First-principles data

At the r2SCAN+rVV10 level, the etch step (*Si)SiF3 + HCl(g) → *SiH + SiClF3(g) (HCl breaking the last Si-Si back bond; once the site has reacted with 2 F2) on silicon (100) surface in the 2×1 reconstruction with one fluorine atom at each end of every dimer (1.18 nm² surface cell) shows a ZPE correction to the activation energy from the adsorbed state of -0.04 eV, a vibrational zero-point correction to the saddle-point energy relative to the infinitely separated reactants of -0.01 eV and a vibrational zero-point correction to ΔE<sub>ads</sub> of the unreacted molecule of 0.03 eV.